First-principles data

crystal  system  theory  remark  result
clean anatase TiO2(101)  S atom (bonded to 2 H, and to Ti of the surface; donating 2 H bonds to O) of intact adsorbed H2S, 0.86 nm⁻² coverage  PBEsol ΔSCF on r2SCAN+rVV10 geometries  not checked against measurements  S 2p3/2 core-level shift with respect to S bound to 2 H atoms in gaseous H2S -1.02 eV
ruthenium (0001) bearing a complete H adlayer in the fcc positions  S atom (bonded to 2 O, and to 2 Ru of the surface) of intact adsorbed SO2, 0.99 nm⁻² coverage  RPBE ΔSCF on r2SCAN+rVV10 geometries  not checked against measurements; a bond of the surface opens  XPS chemical shift of S 2p3/2 vs. S bonded to 2 O in SO2(g) (adsorbate-free surface work function added) -4.71 eV
am-HfO2 with a surface F concentration of 6.7 at./nm²  S atom (bonded to H and C, and to Hf of the surface) of intact adsorbed EtSH, 0.84 nm⁻² coverage  HSE06 ΔSCF on r2SCAN+rVV10 geometries  not checked against measurements; one small patch, and a learned potential made the glass; the surface is metastable, as it has a lower form  S 2p3/2 BE shift from S bonded to H and C in ethyl mercaptan vapor 0.47 eV
adsorbate-free Mo(110)  S atom (bonded to 4 Mo of the surface) of reacted SO2 (split into 2 × O (on Mo) and S (on Mo)), 0.89 nm⁻² coverage  RPBE ΔSCF on r2SCAN+rVV10 geometries  not checked against measurements; other products may be lower  XPS chemical shift of S 2p3/2 vs. S bonded to 2 O in SO2(g) (adsorbate-free surface work function added) -8.38 eV